{"compound": "a-Ga-Zn-O (cation ratio Ga:Zn = 5:1)", "system": "Ga atom (with a share of the trapped electrons; neighbours O at 1.88, 1.95, 2.03 and 2.09 Å; nearest metal Ga at 2.41 Å; 2.56 Å from the defect) at interstitial H (charge -1; as a hydroxyl; nearest metals Ga at 2.4 Å, Ga at 2.6 Å, Ga at 2.7 Å, Zn at 3.0 Å and Ga at 3.2 Å)", "method": "HSE06 on r2SCAN geometries", "remark": "such values missed their lab check; a learned potential made the glass; metals trap two of the electrons", "⁷¹Ga C_Q [MHz]": -33.6, "asymmetry η_Q of the quadrupole coupling tensor": 0.18}
{"compound": "amorphous In-Ga-Zn oxide (In:Ga:Zn = 2:3:1)", "system": "O atom (bonded to 1 In and 2 Ga; 2.82 Å from the defect) at an O vacancy with one H 4.2 Å away (charge -1; as H on metal; the missing O was bonded to 2 In and 2 Ga; the metals nearest to the vacant site are In at 1.6 Å, Zn at 1.8 Å, Ga at 1.9 Å, Ga at 3.1 Å and Ga at 3.6 Å)", "method": "r2SCAN", "remark": "not checked against measurements; a learned potential made the glass; it may ionize in a larger cell; metals trap two of the electrons, and in HSE06 such forms are almost never as stable as charge +1; without the cell's charged background, about 0.2 eV higher per unit of positive charge; with the core hole its sign may differ", "initial-state ΔBE(O 1s) vs. the O mean in the defect-free film [eV]": 0.08, "ΔE_B(O 1s, initial state) with respect to the same site in the defect-free cell [eV]": -0.29}
{"compound": "amorphous InGaZnO_x (In/Ga/Zn molar ratio 1/3/2)", "system": "In atom (bonded to 5 O at 2.05 to 2.15 Å), pristine, quenched model 8", "method": "r2SCAN with semicore states", "remark": "such values missed their lab check, which had only other elements; a learned potential made the glass", "¹¹⁵In quadrupolar coupling constant C_Q [MHz]": 318}
{"compound": "amorphous InGaZnO_x (In/Ga/Zn molar ratio 1/2/1)", "system": "O atom (bonded to 2 Ga and 1 Zn at 1.86 to 2.02 Å), pristine, quenched model 7", "method": "r2SCAN with semicore states", "remark": "such values missed their lab check; a learned potential made the glass; the sign means little, as η is near 1", "¹⁷O QCC (C_Q) [MHz]": 3.59}
{"compound": "cleavage of the Zr–O bond by aqueous OH⁻ in the Zr(OH)3-OZr(OH)3 cluster model of ZrO2", "system": "no added explicit water, 1 mol L⁻¹ etchant, hydrolytic cleavage path", "method": "ωB97M-V/SMD//B3LYP-D4", "remark": "this method missed its lab check; the change with temperature is unreliable; the metal has fewer neighbors than in many solids, so may react far more easily than its film; the metal may hold too few waters; with so few waters the barrier may be far off; ωB97M-V's barriers on metals are below measured ones; forms with a further bridge, which can be much lower, were left out", "Gibbs free energy barrier at 80 °C (largest rise from the reactants or any preceding minimum) [kJ/mol]": 84.5, "log10 of the Eyring rate constant per bond (s⁻¹) at 80 °C and 1 M etchant": 0.4}
{"compound": "SiO2/Si(110) stack", "system": "Si atom (bonded to 3 Si at 2.35 to 2.39 Å and 1 As at 2.45 Å; bonded to the added As; 0.9 Å into the Si from the interface) at a Si dangling bond (backed by two O and one Si) with As in place of the Si (charge 0; 1.5 Å into the amorphous SiO2 from the interface) in a stack", "method": "r2SCAN ΔSCF on HSE06 geometries", "remark": "atoms' shifts narrowly missed their lab check; one small model of the interface; the frozen core made Si's shifts 12% too large in test molecules", "ΔE_B(Si 2p) relative to the same atom in the defect-free system [eV]": 0.12}
{"compound": "uncovered (110) surface of TiO2 with the rutile structure", "system": "ordered monolayer of the carboxylic acid C13H26O2 (R-COOH → RCOO* + H*, R = dodecyl, H* on a surface anion)", "method": "r2SCAN+rVV10 on rev-vdW-DF2 geometries", "remark": "not checked against measurements; sensitive to the slab's thickness; a small difference, which magnifies errors; at one density or more, not every molecule is bonded to the surface; at one density or more, protons moved, so the layer isn't quite the equation's product", "ΔE per added molecule (3.49 → 5.23 molecules/nm², ΔE < 0 favorable) [eV]": -1.8}
{"compound": "A-La2O3", "system": "substitutional nitrogen on the oxygen site neighboring a lanthanum vacancy, charge +1, at a 4-fold site of O, C1 symmetry, local vibrational mode: the 3rd highest of 3", "method": "r2SCAN", "remark": "its lab check passed, but had no case like this", "isotopic shift in harmonic frequency on replacing the defect's ¹⁴N with ¹⁵N [cm⁻¹]": -3.0}
{"compound": "bare amorphous Al2O3", "system": "one impact of a neutral 15 eV Ar atom, incident along the normal, on a line that passes 0.79 Å from O 0.6 Å below the top and 0.88 Å from Al 1.2 Å below the top, slab at 0 K, depths below the host's highest atom, negative above it", "method": "r2SCAN molecular dynamics", "remark": "one trajectory, not a mean; a learned potential made the glass", "distance of the incident particle from the nearest target atom 1.3 fs into the simulation [Å]": 3.38, "distance of the incident particle from the nearest target atom 8.9 fs into the simulation [Å]": 2.75, "distance of the incident particle from the nearest target atom 16.7 fs into the simulation [Å]": 2.17, "distance of the incident particle from the nearest target atom 25.4 fs into the simulation [Å]": 1.86, "distance of the incident particle from the nearest target atom 34.2 fs into the simulation [Å]": 1.76, "distance of the incident particle from the nearest target atom 46.5 fs into the simulation [Å]": 2.12}
{"compound": "cubic CoSi", "space_group": "P213", "system": "bound Cl–vacancy pair, with the vacancy on the Co site,, Cl adjacent to 5 Si and 2 Co, including the cost of creating the Co vacancy, relative to gas-phase Cl2 and pure cobalt", "method": "r2SCAN", "remark": "not checked against measurements", "dissolution energy neglecting zero-point vibrations [eV]": 6.49, "ZPE-corrected solution energy [eV]": 6.52}
{"compound": "Al-substituting Mg at the [001] symmetric tilt Σ5 (310) grain boundary in CsCl-type IrAl", "system": "replacing the most tightly squeezed aluminum atom, one solute atom for every 0.85 nm²", "method": "r2SCAN", "remark": "not checked against measurements", "energy change on moving the solute from a substitutional site in bulk IrAl to the segregation site [eV]": 0.71}
{"compound": "Ge–Si bond-breaking reaction in the etching of SiGe by aqueous OH⁻ with N(CH3)4⁺, modeled by the GeH(OH)2-SiH3 cluster", "system": "reactants plus 3 explicit H2O, preformed etchant complex conc. 1 M, associative mechanism", "method": "PBE0-D3(BJ)/SMD//B3LYP-D4", "remark": "this method missed its lab check; the change with temperature is unreliable; ωB97M-V's barriers for Ge and SiGe are far above those from measured etch rates", "base-10 logarithm of the per-bond Eyring rate in s⁻¹ at 80 °C and a pre-associated etchant concentration of 1 mol L⁻¹": 0.6}